First-principles data

r2SCAN predicts that Ti5In2C3 (R-3m) has a net magnetic moment μ of 0.00 Bohr magnetons per atom.
HSE06 gives tetragonal Ag1 In2 Sb1 Te2 (I-4m2, #119) a lattice thermal conductivity along the most conductive direction at 300 K from the Boltzmann transport equation with HSE06 of 3.53 W/m-K.